First-principles data

## Ba<sub>2</sub>SrIn<sub>3</sub>Sn<sub>3</sub>H<sub>3</sub> in R3
DFT-r2SCAN results
atomic volume: 26.2 Å³/atom